[PBEsol] Cd4MgPbSe4Te2 (Pmm2, no. 25), at 3 GPa: theoretical band-gap energy = 0.87 eV